Calculated properties

r2SCAN run on TaTiSbO6 (space group P-1, triclinic) finished: Bader volume averaged over Ti sites = 7.0 Å³, Bader volume averaged over Ta sites = 9.1 Å³, Bader volume averaged over Sb sites = 18.0 Å³, Bader volume averaged over O sites = 12.7 Å³
r2SCAN+rVV10 run on Fr5BrF4 (space group C2/m, monoclinic) finished: Bader volume averaged over Fr sites = 40.6 Å³, Bader volume averaged over Br sites = 43.6 Å³, Bader volume averaged over F sites = 18.6 Å³